Calculated properties

| Compound | Space group | System | Theory | Calculated band gap [eV] |
|---|---|---|---|---|
| IrRhGa8Al2 | I422 | - | HSE06 | 0.0 |
| SrCaMg4Al4N8 | P1 | - | DD-RSH-CAM | 4.0 |
| Cs2BaCd2Te4(010) | C2/m | film thickness 7.1 Å | HSE12 | 1.2 |
| Ga8Se3S5 | Cm | - | HSE06+D3(BJ) | 2.2 |